First-principles data

## rhombohedral K₃AsO₃S (R3c, No. 161)
DFT (r2SCAN) results
in-plane (ab) hole effective mass: 38 m₀
effective hole mass along the crystallographic c axis: 13 m₀

## LaTi2Al20 (Fd-3m)
DFT (r2SCAN) results
free-carrier plasma frequency: 2.93 eV
square root of the mean-square Fermi velocity: 4.48 ×10⁵ m/s
bulk resistivity × electron mean free path: 28.9 ×10⁻¹⁶ Ω m²